With Boltzmann equation in PET-MAD, on a structure that the potential relaxed and DFT didn't, we obtain for Cs3SbTe4 (Pnma) (temperature: 300) an average phonon linewidth as a percentage of frequency at 300 K from a BTE calculation with a machine learning potential (MLP) of 9.61 %.
With Boltzmann equation in PET-MAD, on a structure that the potential relaxed and DFT didn't, we obtain for CsBa2GaTe4 (Pnma) (temperature: 300) an average phonon linewidth as a percentage of frequency at 300 K from a BTE calculation with a machine learning potential (MLP) of 8.95 %.